Computed values

| crystal | symmetry | method | shortest Cu–Si distance [angstrom] | shortest Y–Si distance [angstrom] |
|---|---|---|---|---|
| Y2CuSi3 | Fmmm | r2SCAN | 2.25 | 3.06 |